Formula  Symmetry  System  Method  Workfunction [eV]
VO (vanadium monoxide)  P4/nmm  (100) surface plane, slab thickness = 7.0 Å  r2SCAN meta-GGA  3.6
Mg3Au4Zn  P4/mmm  (110) surface, 11.5 Å film  r2SCAN meta-GGA  4.3